Computed values

Within MACE-MPA-0 (machine-learned potential), ordered TaPd₉In₀.₅Ga₁.₅ (space group I4/mmm, tetragonal) is found to have a Debye temperature (elastic) of 321.7 K.

A substitutional indium impurity at the platinum site (In_Pt) (site 2 of 2) in tin platinum sulfide (SnPt₄S₁₀) (space group P1̄, triclinic) (1 of 8 replaced) was studied in r2SCAN+rVV10, where its ΔE_sub equals 0.38 eV.

The (100) surface plane of plutonium manganese silicide (PuMn₂Si₂) (space group I4/mmm, tetragonal) (t_film = 7.6 Å) was studied in PBEsol, where its nearest-neighbor distance averaged over all atoms equals 2.441 angstrom, its film thickness t from the outermost nuclear positions equals 5.760 angstrom and its minimum atomic pair distance r_min equals 2.296 angstrom.

The (001) surface plane of tantalum vanadium silicide (TaVSi) (space group Pnma, orthorhombic) (t_film = 15.7 Å) was studied in PBEsol, where its electron work function equals 4.50 eV.

Within PBEsol, the (110) surface of RhPdAgIn (space group F-43m) (6.7 Å film) is found to have a surface energy γ of 1.50 J/m².

The (110) surface of Mn4FePtNi4 (space group P4/m) (14.1 Å film) was studied in r²SCAN, where its electron work function equals 3.81 eV.

The (010) surface plane of B₄PAs₂Sb (space group Cm, monoclinic) (t_film = 6.8 Å) was studied in r²SCAN, where its surface energy γ equals 1.45 J/m².

intermetallic MoPd₂ (space group I4/mmm, tetragonal) was studied in PBEsol, where its DOS near EF (about ±0.4 eV) equals 0.734 states/eV per atom.

A substitutional rhenium impurity at the zirconium site (Re_Zr) (4-fold site) in Zr₃GeO₈ (space group I4̄2m, tetragonal) (1 of 12 replaced) was studied in LDA, where its total spin magnetic moment of the cell equals 0.999 Bohr magnetons and its maximum spin magnetic moment on a single atom equals 0.739 Bohr magnetons.

Within HSE06, K₂MnF₅ (potassium pentafluoromanganate(III)) (space group P4/mmm, tetragonal) (remark: not the ground state) is found to have an incompressibility of 23 GPa.

Within r²SCAN, a substitutional oxygen impurity at the carbon site (O_C) (next to 3 Nb and 3 V) in tantalum niobium vanadium carbide (TaNb₄VC₃) (space group P3m1, trigonal) (1 of 12 replaced) is found to have an a-axis length of 3.100 angstrom, a lattice parameter c of 14.62 angstrom, an average distance from the dopant site to its 6 nearest neighbors of 2.155 angstrom and a relative change in volume per atom of -0.204 %.

Within HSE06, Cd substituting for Cu in Cu2SnTe3 (space group Cm) (1 in 10) (remark: doubtful: it includes the strain energy of another functional's geometry) is found to have a ΔE_sub of 0.02 eV.

Within PBEsol, the (11-20) surface of LaHfSbO6 (space group P312) (5.4 Å film) is found to have an ionization potential (IP) of 6.64 eV.

Within HSE06, KRuO₄ (potassium tetraoxoruthenate(VII)) (space group I4₁/a, tetragonal) (remark: doubtful) is found to have a calculated band gap Eg of 1.29 eV.

Within HSE12, a substitutional strontium impurity at the rubidium site (Sr_Rb) in rubidium rhodium fluoride (Rb₂RhF₆) (space group P3̄m1, trigonal) (1 of 6 replaced) is found to have a calculated widest gap in the density of states around EF of 3.021 eV, a calculated HOMO-LUMO gap of 0.000 eV, a total spin magnetic moment of the cell of 2 Bohr magnetons and a maximum spin magnetic moment on a single atom of 0.530 Bohr magnetons.

The (100) surface plane of barium magnesium platinum germanide (BaMgPtGe₂) (space group I4̄m2, tetragonal) (t_film = 6.6 Å) was studied in LDA (remark: doubtful: it includes the strain energy of another functional's geometry), where its surface energy γ equals 1.01 J/m².

A substitutional lead impurity at the germanium site (Pb_Ge) in chalcopyrite cadmium germanium diphosphide (space group I4̄2d, tetragonal) (1 of 8 replaced) was studied in PBEsol, where its ΔE_sub equals 1.05 eV.

The (001) surface of MnPd4 (space group I4/m) (3.9 Å film) was studied in HLE17 (remark: not the ground state), where its magnetization M equals 1.04 μB/atom.

Within r2SCAN+SOC, a neutral vacancy on the tantalum sublattice (V_Ta) in intermetallic TaRh₂ (space group P6₃/mmc, hexagonal) (in the rhodium-rich limit, using a cell of 36 atoms) (remark: doubtful: it includes the strain energy of another functional's geometry) is found to have a ΔEf of -1.13 eV.

A neutral vacancy on the oxygen sublattice (V_O) in MoOCl₃ (molybdenum trichloride oxide) (space group C2, monoclinic) (30-atom simulation cell, with respect to the elemental phases) was studied in BEEF-vdW (remark: doubtful: it includes the strain energy of another functional's geometry), where its ΔEf equals 3.42 eV.

Within r2SCAN+SOC, the (001) surface of BaPd4B (space group Pnma) (11.9 Å film) (remark: doubtful: it includes the strain energy of another functional's geometry) is found to have a surface energy γ of 0.99 J/m².

MnTiVS4 (space group Cm) was studied in PET-OMat-S (machine-learned potential), where its volume per atom equals 15.7 Å³/atom.

A neutral vacancy on the platinum sublattice (V_Pt) in intermetallic Ca₂PtPdSn₄ (space group Amm2, orthorhombic) (32 atoms per supercell) was studied in PBEsol, where its DOS near EF (about ±0.4 eV) equals 0.378 states/eV per atom.

Within PBEsol, strontium platinum gold silicide (Sr₂Pt₃AuSi₄) (space group P4̄m2, tetragonal) is found to have a DOS near EF (about ±0.4 eV) of 0.424 states/eV per atom.

Within LDA, a neutral Pb vacancy (site 2 of 4) in Pb8S4Se3Te (space group P-1) (32-atom cell, from the pure elements) (remark: doubtful: it includes the strain energy of another functional's geometry) is found to have a ΔEf of 2.63 eV.

Within HSE06, the (101̄0) surface plane of intermetallic La₆GaSn₂ (space group P6̄2m, hexagonal) (t_film = 14.1 Å) is found to have a DOS near EF (about ±0.2 eV) of 1.000 states/eV per atom.

A substitutional sodium impurity at the silicon site (Na_Si) in niobium silicide (Nb₃Si₂) (space group P4/mbm, tetragonal) (1 of 12 replaced) was studied in r²SCAN, where its a-axis length equals 6.789 angstrom, its lattice parameter c equals 3.489 angstrom, its average distance from the dopant site to its 9 nearest neighbors equals 2.741 angstrom and its relative change in volume per atom equals 1.240 %.

Within r2SCAN+rVV10, a neutral H interstitial in HfGeO4 (space group I41/amd) (36-atom cell, from the pure elements) is found to have a ΔEf of 2.20 eV.

A neutral tin-on-germanium antisite (Sn_Ge) in ordered Sn₀.₂₅Ge₀.₅Si₀.₂₅O₂ (space group Cmmm, orthorhombic) (24-atom simulation cell, with respect to the elemental phases) was studied in BLYP+D3 (remark: doubtful: it includes the strain energy of another functional's geometry), where its ΔEf equals 1.24 eV.

Within r²SCAN, SmMnSi (space group P4/nmm) (remark: doubtful: it relaxed to a cell whose proportions differ from the given one's by over 8%) is found to have a DOS near EF (about ±0.2 eV) of 1.833 states/eV per atom, a spin polarisation near the Fermi level of 65.47 % and a maximum spin magnetic moment on a single atom of 5.749 Bohr magnetons.

A substitutional bismuth impurity at the copper site (Bi_Cu) (site 2 of 2) in barium copper oxide (BaCu₃O₄) (space group Cmmm, orthorhombic) (1 of 12 replaced) was studied in r²SCAN, where its a-axis length equals 5.539 angstrom, its unit-cell edge length b equals 11.11 angstrom, its lattice parameter c equals 3.957 angstrom, its average distance from the dopant site to its 4 nearest neighbors equals 2.195 angstrom and its relative change in volume per atom equals 1.801 %.

The (110) surface of TaNb3Ru4 (space group P4/mmm) (4.3 Å film) was studied in r²SCAN, where its electron work function equals 4.38 eV.